1. gas-phase reaction Si(CH3)3(N(CH3)2) + HOSiH2OSiH2OH → Si(CH3)3(OSiH2OSiH2OH) + HN(CH3)2, second reactant: a molecular model of a pair of neighbouring silanols; surface modeled: silica: ωB97X-D3(BJ) Mayer bond order (MBO) of the newly formed H–N bond in the second product 0.98